Task: estimate the transition-state theory on rev-vdW-DF2//r²SCAN+rVV10 result for the reaction SiMe3(NMe2) → C5H14NSi* + H* (by C-H scission; SiMe3(NMe2) = (dimethylamino)trimethylsilane) on bare Ru(0001) (1.01 nm² cell, gas at 10 Pa) (remark: this method missed its lab check on sticking probabilities).
Answer: Arrhenius activation energy referenced to the adsorbed state at 250 °C 0.22 eV, log10(k/s⁻¹) from the adsorbed state at 250 °C 9.9, log10 k_r (reverse reaction, k_r in s⁻¹) at 250 °C 3.4 and log10 γ (γ = reaction probability per collision) at 250 °C 0.0

Q: What does r²SCAN+rVV10 give for m-phase Hf0.5Zr0.5O2 (P21/c) with a germanium content of 6.25% of all cations (0% biaxial strain relative to the polar phase's (111) plane, lowest-energy orientation for this phase, one Hf15Zr15Ge2O64 SQS cell) (remark: not checked against measurements; the monoclinic phase is strongly distorted)?
A: The pseudocubic lattice parameter, shortest axis is 5.056 angstrom, the intermediate-length cell edge in the pseudocubic setting is 5.159 angstrom and the longest edge of the pseudocubic cell is 5.387 angstrom.

Task: estimate the transition-state theory on r²SCAN+rVV10 result for the reaction C4H9S* + H2O → BuSH + OH* at a full inhibitor layer of butanethiol (bound by BuSH + OH* → C4H9S* + H2O; 2.7 per nm²) on a-TiO2 (4.1 OH/nm²) (in-plane cell area 1.46 nm², pressure of the gas 10 Pa) (remark: this method missed its lab check on layers' densities and losses; one patch of a glass that a learned potential made).
Answer: Arrhenius activation energy referenced to the adsorbed state at 250 °C 0.50 eV, log10 of the forward prefactor in s⁻¹ at 250 °C, with the adsorbed state as the initial state 12.5, log10(k/s⁻¹) from the adsorbed state at 250 °C 7.7, log10 k_r (reverse reaction, k_r in s⁻¹) at 250 °C 7.3, E_a for desorption of the gaseous product (Arrhenius, 250 °C) 0.83 eV and log10 of the pre-exponential factor for product desorption in s⁻¹ at 250 °C 17.3

Q: What does PBEsol + defect scattering theory give for O at an interstitial site (O_i) in Mo3Si (space group #223) (remark: not checked against measurements)?
A: The residual resistivity per atomic percent in the dilute limit is 14.0 μΩ cm per at.%.

Task: estimate the r²SCAN+SOC + Boltzmann transport with a constant mean free path result for Sn3Ti2 (space group #64) (at the r2SCAN equilibrium geometry, lattice constants ordered a < c < b) (remark: the same calculation in r2SCAN missed its lab check; the mean Hall coefficient's sign depends on the scattering that is assumed; so anisotropic that a polycrystal's value can lie far from the mean).
Answer: ordinary low-field Hall coefficient R_H for B ∥ a at 295 K (negative for electrons) 10.7 ×10⁻¹⁰ m³/C, ordinary Hall coefficient R_0 at 295 K in a weak field parallel to b (negative for electron-like carriers) 4.56 ×10⁻¹⁰ m³/C, ordinary part of the weak-field Hall coefficient at 295 K for H//c (R_H < 0 if electron-like) -4.17 ×10⁻¹⁰ m³/C and direction-averaged initial slope dρ_H/dB of the ordinary Hall resistivity at 295 K (negative if electron-like) 3.69 ×10⁻¹⁰ m³/C

Task: estimate the DD-PBE0 on HSE06 geometries result for Ti at an interstitial site (Ti_i) in monoclinic HfO2 (charge +3, spin 1/2, about C1 symmetry, nucleus: Hf with 7 O at 1.99 to 2.34 Å and 1 Ti at 2.57 Å, 2.57 Å from the atom with the most spin).
Answer: spin density integrated over the atom's Voronoi cell 0.061 electrons

Q: What does r²SCAN+rVV10 give for the reaction Si-O + HCl → Si-Cl + H-O of one molecule with one Si-O bond in OSG network (SiCOH) of composition Si27C18O45H54 with 1.5 silicon atoms per CH3 group (lowest obtained in a survey of bonds of the same type) (remark: this method missed its lab check on reaction energies; the glass is a bond-switching model)?
A: The net reaction energy E_rxn (reference: molecule in vacuum and empty glass matrix, negative values favorable) is -0.25 eV.

Q: What does DFT (r2SCAN) give for a Zn atom (bonded to 4 O; to 5 O without the defect; 3.09 Å from the defect) at interstitial H (charge +1; as a hydroxyl; nearest metals Zn at 2.4 Å, Zn at 2.4 Å, Zn at 2.6 Å, Zn at 2.8 Å and Zn at 2.8 Å) in gallium zinc oxide (amorphous, 1 Ga per 5 Zn) (remark: such values missed their lab check; a learned potential made the glass; includes a lasting rearrangement of the glass; the sign means little, as η is near 1)?
A: The QCC C_Q for Zn-67 is -20.7 MHz and the asymmetry parameter of the nuclear quadrupole interaction is 0.93.

Q: What does r²SCAN+SOC + Boltzmann transport with a constant mean free path give for Pd5SeTl (space group #123) (after r2SCAN structural relaxation) (remark: the same calculation in r2SCAN missed its lab check)?
A: The ordinary low-field Hall coefficient R_H for B ∥ a at 295 K (negative for electrons) is -3.89 ×10⁻¹⁰ m³/C, the ordinary part of the weak-field Hall coefficient at 295 K for H//c (R_H < 0 if electron-like) is -3.96 ×10⁻¹⁰ m³/C and the direction-averaged initial slope dρ_H/dB of the ordinary Hall resistivity at 295 K (negative if electron-like) is -3.91 ×10⁻¹⁰ m³/C.

Q: What does ωB97M-V/SMD//B3LYP-D4 with no outer waters give for [Ga(H2O)6]^3+ + C3H3NS <=> [Ga(C3H3NS)(H2O)5]^3+ + H2O (aqueous) (ligand, in any protonation state: thiazole) (remark: this method missed its lab check; the method's mean absolute error on like measurements is 8.1 log units)?
A: The base-10 logarithm of the binding constant K at 25 °C is 2.2 and the ΔG° of reaction at 25 °C is -12.6 kJ mol⁻¹.

Q: What does r²SCAN-D4/SMD//B3LYP-D4 give for the aqueous cleavage of the Si-H bond of Si(OH)3-H by F⁻ (3 further explicit waters, etchant at 1 mol/L, associative path) (remark: this method missed its lab check)?
A: The Gibbs free energy of the reactant complex relative to the separated reactants at 25 °C is 0.1 kJ mol⁻¹, the Gibbs free energy of the first transition state (Si-F bond formation) relative to the separated reactants at 25 °C is 30.4 kJ mol⁻¹, the G(first intermediate, adduct) − G(separated reactants) at 25 °C is 24.7 kJ mol⁻¹, the Gibbs free energy of TS2 (Si–H bond cleavage) relative to the separated reactants at 25 °C is 55.9 kJ mol⁻¹, the Gibbs energy of the 2nd intermediate with respect to the infinitely separated reactants at 25 °C (bond ruptured, new group attached to the centre) is 28.1 kJ mol⁻¹ and the ΔG(separated reactants → product complex) at 25 °C is -71.0 kJ mol⁻¹.

Q: What does r²SCAN + T-matrix and Boltzmann transport give for an Au dopant on a Si site (Au_Si) in 4H-CSi (4H structure, defect on Si_h with net charge -1 and 2 unpaired electrons, carrier scattering not included, 1e20 defects per cm³, mean over crystal directions) (remark: this method missed its lab check on dopants that give free carriers; the defect's scattering is probably a little low; leaves out scattering by the defect's spin or reorientation; the force constants are rough; sensitive to a small gap between the defect's levels)?
A: The lattice thermal conductivity at 300 K with defect scattering from force-constant changes only is 123 W/m·K.

Task: estimate the ωB97M-V//ωB97X-D3(BJ) result for the gas-phase dissociation CH2OMe⁺ → OCH3 + CH2⁺ (parent molecule: methoxymethyl radical) (remark: not checked against measurements).
Answer: 0 K dissociation energy 7.49 eV

Task: estimate the r²SCAN+rVV10 result for the polar Pca2₁ phase of Hf0.5Zr0.5O2 with 6.25 cat.% Gd and compensating vacancies on 1.56% of O sites (film orientation (111), biaxial strain +1%, one Hf15Zr15Gd2O63 SQS, switching path: uniform, polar ↔ spacer layer swap) (remark: 4f levels left out).
Answer: volume per cation at the transition state 34.12 Å3 and calculated VBM–CBM gap (at the transition state) 4.06 eV

Q: What does hybrid DFT (HSE06) give for Al on Ti's site in a stack of monoclinic HfO2(001) between Ti3AlC(001) electrodes (in the terminating plane of the electrode at interface 1, site with 4 Al, 1 C and 1 O bonded neighbors, sheet density 7.5×10¹³ cm⁻²) (remark: one site in one model; run without spin; a hybrid's energy for a metal is a doubtful reference; not checked against measurements)?
A: The defect formation energy with E_F at the electrode's Fermi level, referenced to bulk fcc Al and hcp Ti is 1.20 eV.

Task: estimate the PBEsol ΔSCF on r²SCAN geometries result for an Al atom (bonded to 6 O at 1.88 to 2.02 Å; 3.0 Å into the amorphous Al2O3 from the electrode's outer plane) in a stack of amorphous Al2O3 between Mo(110) electrodes with 6.2 more O per nm² (remark: atoms' shifts narrowly missed their lab check; one small model of the interface; the stack has a lower, rebuilt form; the shift's zero is unsure by a few tenths of an eV; the frozen core made Al's shifts 12% off in test molecules).
Answer: Al 2p CLS vs. mean BE in a-Al2O3 at 3–5.5 Å from the metal -0.15 eV, initial-state Al 2p binding-energy shift, referenced to the average in the a-Al2O3 at 3–5.5 Å from the metal 0.07 eV and final-state contribution to the Al 2p core-level shift relative to the mean line in amorphous Al2O3 3 to 5.5 Å from the metal -0.22 eV